Computed values

KB3S5 in P1, +2.4% uniaxial strain along [010], other dimensions held; PBEsol (remark: without LO-TO splitting); ω_max(Γ): 954 cm⁻¹